DFT results

* gallium dangling bond back-bonded to three N atoms with an O atom added, near the interface of Si3N4 on the polar faces of GaN, Si3N4/GaN interface 1, gallium-polar (0001) orientation of the GaN, 0.6 Å into the GaN: r²SCAN (remark: one site in one model; a metastable level in HSE06; the glass itself may hold the carrier; a lower structure may be missing; the passivant also bonds to other atoms; the defect moves or rebonds away from this site; the same calculation in HSE06 missed its lab check) E(0/-1) − E_V, with E_V of GaN 0.17 eV